Simulation summary

| Crystal | Case | Method | Remark | Energy of the defect at the boundary minus that of the same defect in bulk TiSi2 [eV] |
|---|---|---|---|---|
| diffusion of the pair of substitutional Sb and a vacancy on Si sites along the (113) twin boundary in C54 TiSi2 | a < b < c | r2SCAN meta-GGA | not checked against measurements | -2.54 |